Computed values

Crystal; System; Functional; Remark; Result
amorphous Ga-Zn mixed oxide with a molar Ga-to-Zn ratio of 1:5; "Zn atom (with a share of the trapped electrons; neighbours O at 1.87 Å; nearest metal Zn at 2.45 Å; 3.75 Å from the defect) at an O vacancy holding one H (charge -1; as H on metal; the missing O was bonded to 2 Ga and 1 Zn; nearest metals Ga at 1.6 Å, Zn at 2.0 Å, Ga at 2.9 Å, Zn at 3.0 Å and Zn at 3.3 Å)"; LAK ΔSCF on r2SCAN geometries; "not checked against measurements; a learned potential made the glass; metals trap two of the electrons, and in HSE06 such forms are almost never as stable as charge +1; without the cell's charged background, about 0.2 eV higher per unit of positive charge"; ΔBE(Zn 2p) relative to the Zn mean in the defect-free film 0.29 eV
GaP (gallium phosphide); Ga on the P site, charge -1, spin 1/2, about Cs symmetry, nucleus: Ga with 3 P at 2.35 to 2.37 Å and 1 Ga at 2.52 Å, 2.52 Å from the atom with the most spin; PBEsol on HSE06 geometries; -; net spin within the atom's Voronoi cell 0.205 electrons
amorphous SiO2 capped with amorphous Al2O3; "O atom (bonded to 3 Al at 1.72 to 1.91 Å; 2.6 Å from the defect's centre; 5.3 Å into the amorphous Al2O3 from the interface) at an O vacancy (charge +2; 5.2 Å into the amorphous Al2O3 from the interface) in a stack"; r2SCAN ΔSCF on HSE06 geometries; "atoms' shifts narrowly missed their lab check; one small model of the interface; includes a wider rearrangement of the stack"; ΔBE (O 1s, same atom, with defect minus without) 0.49 eV
the reaction Al(CH3)F* → Al(CH3)* + F* on Pt(111); -; r2SCAN+rVV10//rev-vdW-DF2; "the same calculation in rev-vdW-DF2 missed its lab check; a bond is so stretched that an adsorbate may be little more than its pieces"; reaction barrier measured from the adsorbed reactant 2.13 eV
bare AlN(10-10); "surface Al atom (bonded to 3 N, and to C of the adsorbate; 0.2 Å above the adsorbate-free surface's top heavy atom) beside reacted hexafluorobutadiene (split into 3 × F (on Al) and C4F3 (on Al and N)), coverage 1.08 per nm²"; r2SCAN+rVV10; other products may be lower; "shortest Al-N bond distance 1.88 Å; maximum bond distance r_max(Al–N) 1.96 Å; length of the Al-C bond to the adsorbed species 2.00 Å"
H at an interstitial site in amorphous In-Ga-Sn oxide (In:Ga:Sn = 4:1:1 at. ratio); mean over O sites bonded to 2 In + 1 Ga; DFT (r2SCAN); "a learned potential made the glass; not checked against measurements"; energy relative to the average O site, charge +1 -0.19 eV
Hf(NH2)F4* dissociation to Hf(NH2)F3* + F* on the HfN(100) surface exposing both Hf and N; -; rev-vdW-DF2; -; "length of the breaking Hf-F bond in the transition state 3.30 Å; transition-state imaginary-mode wavenumber with immobile slab atoms, sign dropped 116 cm-1; Bader charge on the adsorbate in the transition state (net) -1.34 e; ΔE_ZPE‡ for the forward reaction -0.01 eV"
bromellite (BeO); F-for-O substitution, net spin 0 μB at charge +1 and 1 μB at charge 0; HISS; "one charge is never the lowest (negative U); from an extrapolated curve; such values missed their lab check"; "energy released on relaxing charge state 0 from the equilibrium geometry of charge state +1 to its own 2.46 eV; Huang–Rhys factor S for relaxation in charge state 0 from the geometry of charge state +1 41"